r2SCAN+rVV10 run on tetragonal Ba2CaWO6(001)/cubic InP(100) interface, lattice match 2 finished: work per unit area to separate the interface into two free surfaces = 1.27 J m⁻², smallest cross-interface atomic separation = 2.10 Å, interfacial dipole energy = -2.18 eV